DFT results

At the r2SCAN+D3(BJ) level, the strontium tantalum sulfide SrTa2S6 in P-31m, trigonal shows an orientationally averaged electronic relative permittivity εr,∞ of 7.905 and a directionally averaged long-wavelength refractive index of 2.812.
At the r2SCAN+D3(BJ)-ATM level, Li6TePo2 in Immm shows an orientationally averaged electronic relative permittivity εr,∞ of 5.025 and a directionally averaged long-wavelength refractive index of 2.242.
According to BLYP, Al5P2As3 in I-4m2 has an orientationally averaged electronic relative permittivity εr,∞ of 8.490 and a directionally averaged long-wavelength refractive index of 2.914.
At the r2SCAN+D3(BJ) level, NaScAs2O7 in C2 shows an orientationally averaged electronic relative permittivity εr,∞ of 3.131 and a directionally averaged long-wavelength refractive index of 1.769.
At the r²SCAN level, CaBiAsO6 in P312, trigonal shows an orientationally averaged electronic relative permittivity εr,∞ of 3.954, a directionally averaged long-wavelength refractive index of 1.988 and an optical birefringence (extraordinary minus ordinary) of -0.320.
At the GGA-PBEsol level, ordered Na0.8Li0.2I in Immm, orthorhombic shows an orientationally averaged electronic relative permittivity εr,∞ of 3.615 and a directionally averaged long-wavelength refractive index of 1.901.
According to r²SCAN, the cesium gold copper arsenide Cs4AuCuAs2 in C2/m, monoclinic (pressurized to 2 GPa) (remark: doubtful) has an orientationally averaged electronic relative permittivity εr,∞ of 6.766 and a directionally averaged long-wavelength refractive index of 2.601.
According to r²SCAN, the strontium lead sulfide SrPb4S5 in Immm, orthorhombic has an orientationally averaged electronic relative permittivity εr,∞ of 10.62 and a directionally averaged long-wavelength refractive index of 3.258.
At the r2SCAN+D3(BJ)-ATM level, NaAlPo2 in I4/mcm (remark: doubtful) shows an orientationally averaged electronic relative permittivity εr,∞ of 8.391 and a directionally averaged long-wavelength refractive index of 2.897.
At the GGA-PBEsol level, Ca2CdS3 in Immm (remark: doubtful) shows an orientationally averaged electronic relative permittivity εr,∞ of 6.678 and a directionally averaged long-wavelength refractive index of 2.584.
At the AK13 level, Na2YBiTe3Se in Pm, monoclinic shows an orientationally averaged electronic relative permittivity εr,∞ of 6.990 and a directionally averaged long-wavelength refractive index of 2.644.
At the r²SCAN level, orthorhombic lanthanum gallate (+2.4% [100]/[010] shear strain) shows an orientationally averaged electronic relative permittivity εr,∞ of 4.644 and a directionally averaged long-wavelength refractive index of 2.155.
At the HLE16 level, Cs6H4IBr in C2/m, monoclinic shows an orientationally averaged electronic relative permittivity εr,∞ of 2.368 and a directionally averaged long-wavelength refractive index of 1.539.
According to r2SCAN+D3(BJ)-ATM, Mg4InGaAs2N8 in Pm, monoclinic (constrained to the Mg4InGaSb2N8 lattice) has an orientationally averaged electronic relative permittivity εr,∞ of 5.159 and a directionally averaged long-wavelength refractive index of 2.271.
At the r²SCAN level, the rubidium silver oxide RbAgO2 in Cmcm, orthorhombic shows an orientationally averaged electronic relative permittivity εr,∞ of 3.788 and a directionally averaged long-wavelength refractive index of 1.946.
According to r²SCAN, the francium thallium indium iodide Fr2TlInI6 in Fm-3m, cubic (constrained to the Fr2TlInBr6 lattice) has an orientationally averaged electronic relative permittivity εr,∞ of 6.604, a directionally averaged long-wavelength refractive index of 2.570 and an optical birefringence (extraordinary minus ordinary) of 0.000.
At the r2SCAN+D3(BJ)-ATM level, Si2GeO6 in Cc, monoclinic shows an orientationally averaged electronic relative permittivity εr,∞ of 2.536 and a directionally averaged long-wavelength refractive index of 1.592.
According to GGA-PBEsol, the strontium tin telluride SrSn2Te3 in P-3m1, trigonal (remark: doubtful) has an orientationally averaged electronic relative permittivity εr,∞ of 17.60, an average κL at room temperature of 1.987 W m⁻¹ K⁻¹, a κL (⊥ c, 300 K) of 1.933 W m⁻¹ K⁻¹, a c-axis lattice thermal conductivity at room temperature of 2.094 W m⁻¹ K⁻¹, an isotropic average of the lattice thermal conductivity tensor at room temperature in the absence of isotopic disorder of 2.005 W m⁻¹ K⁻¹ and a directionally averaged long-wavelength refractive index of 4.195.
According to GGA-PBEsol, Cu3TaSe3Te in R3m, rhombohedral has an orientationally averaged electronic relative permittivity εr,∞ of 8.151 and a directionally averaged long-wavelength refractive index of 2.855.
At the GGA-PBEsol level, BaScGeF in P4/nmm, tetragonal (+1% (110) biaxial strain) (remark: doubtful) shows an orientationally averaged electronic relative permittivity εr,∞ of 9.274 and a directionally averaged long-wavelength refractive index of 3.045.
According to GGA-PBEsol, the rubidium zinc phosphide RbZnP in P6_3/mmc, hexagonal (remark: doubtful) has an orientationally averaged electronic relative permittivity εr,∞ of 8.305 and a directionally averaged long-wavelength refractive index of 2.882.
According to GGA-PBEsol, the lithium rhodium sulfide LiRhS2 in P-3m1, trigonal (+3% [0001]/[1-100] shear strain) (remark: doubtful) has an orientationally averaged electronic relative permittivity εr,∞ of 14.65 and a directionally averaged long-wavelength refractive index of 3.828.
At the GGA-PBEsol level, RbCdSbBr5Cl in P1, triclinic shows an orientationally averaged electronic relative permittivity εr,∞ of 3.643 and a directionally averaged long-wavelength refractive index of 1.909.
According to GGA-PBEsol, ZrTi3N4O2 in Cm (remark: doubtful) has an orientationally averaged electronic relative permittivity εr,∞ of 12.38 and a directionally averaged long-wavelength refractive index of 3.519.
At the r²SCAN level, Zn3InAlSe5S in R3, rhombohedral shows an orientationally averaged electronic relative permittivity εr,∞ of 6.081 and a directionally averaged long-wavelength refractive index of 2.466.
According to GGA-PBEsol, the cesium rubidium zinc selenide CsRbZnSe in F-43m, cubic has an orientationally averaged electronic relative permittivity εr,∞ of 6.793, a directionally averaged long-wavelength refractive index of 2.606 and an optical birefringence (extraordinary minus ordinary) of 0.000.
According to GGA-PBEsol, K4Pd2TeSe3 in Cm (remark: doubtful) has an orientationally averaged electronic relative permittivity εr,∞ of 7.107 and a directionally averaged long-wavelength refractive index of 2.666.
At the r²SCAN level, Na2AgAsSe4 in I-4, tetragonal (constrained to the Na2AgAsS4 lattice) (remark: doubtful) shows an orientationally averaged electronic relative permittivity εr,∞ of 7.456 and a directionally averaged long-wavelength refractive index of 2.731.
According to GGA-PBEsol, CsRbTeSe in P3m1, trigonal (remark: doubtful) has an orientationally averaged electronic relative permittivity εr,∞ of 4.173 and a directionally averaged long-wavelength refractive index of 2.043.
According to GGA-PBEsol, scandium(III) selenide (Sc2Se3) in R-3c, rhombohedral (remark: doubtful) has an orientationally averaged electronic relative permittivity εr,∞ of 10.84 and a directionally averaged long-wavelength refractive index of 3.292.
At the DFT-LDA level, Sr2SbBr in I41/amd (remark: doubtful) shows an orientationally averaged electronic relative permittivity εr,∞ of 8.171 and a directionally averaged long-wavelength refractive index of 2.858.
According to GGA-PBEsol, Ba2PdSe in R-3m (remark: doubtful) has an orientationally averaged electronic relative permittivity εr,∞ of 9.353 and a directionally averaged long-wavelength refractive index of 3.058.